First-principles data

Crystal & Space group & Case & Method & Result \\
\hline
MoWS4 & P-6m2 & neutral W vacancy, 24-atom cell & r2SCAN+D3(BJ) & mean outward shift of the defect site's first shell of neighbours 0.019 Å; largest shift of a host atom 0.095 Å \\
W2MoS6 & Cm & sheet, 1 layer & PBE+D3(BJ) & cleavage energy 0.54 J/m2 \\
AuZnGa & - & (10-10) film, about 12 Å thick (on the ordered crystal's own axes), with Cu for the outermost Au & GGA-PBEsol & density of states within about 0.2 eV of the Fermi level 0.379 states/eV per atom \\
BeZrB & - & slab model of the (11$\bar{2}$0) surface, thickness ≈ 8 Å, indices referred to the ordered cell, Ti substituted for the outermost Be & GGA-PBEsol & work function 3.63 eV \\